DFT results

With harmonic transition-state theory on optB88-vdW//rev-vdW-DF2, we obtain for Si2H6* dissociation to SiH3SiH2* + H* on Cl/Rh(211) with 5.6 Cl atoms/nm² (1.07 nm² of surface per periodic cell) (remark: the same calculation in rev-vdW-DF2 missed its lab check on clean surfaces' barriers; an adsorbed state may be short-lived; only a state on top of the layer, and a chemisorbed one may have been missed; it may split as it lands; the saddle has no imaginary mode on a rigid slab; the saddle is mainly another motion than the bond's breaking) a lg(k_fwd/s⁻¹) at 200 °C of 10.9, a lg(k_fwd/s⁻¹) at 300 °C of 11.0 and a lg(k_fwd/s⁻¹) at 400 °C of 11.1.
With harmonic transition-state theory on rev-vdW-DF2, we obtain for the reaction Mo(cyclo[CCHCHCHCH])CpCl2* → MoCpCl2* + cyclo[CCHCHCHCH]* on Mo(110) (remark: this method missed its lab check on barriers; an adsorbate's ring lies on the surface, and has nearly left its metal) a lg(k_fwd/s⁻¹) at 200 °C of 2.3, a lg(k_fwd/s⁻¹) at 300 °C of 4.1 and a lg(k_fwd/s⁻¹) at 400 °C of 5.4.
With harmonic transition-state theory on rev-vdW-DF2, we obtain for the reaction cyclo[C(CH2CH3)(O)CHCHCHCH]* + O* → cyclo[C(CH2CH3)(O)CHCCHCH]* + OH* on Ir(100) (remark: this method missed its lab check on barriers; the barrier may be too low, as DFT didn't follow the whole path) a log10(kf/s⁻¹) at 200 °C, per site at unit coverages of 0.2, a log10(kf/s⁻¹) at 300 °C, per site at unit coverages of 2.4, a log10(kf/s⁻¹) at 400 °C, per site at unit coverages of 4.0 and a log10 of the backward rate constant in site⁻¹ s⁻¹ at 300 °C and unit coverages of 4.5.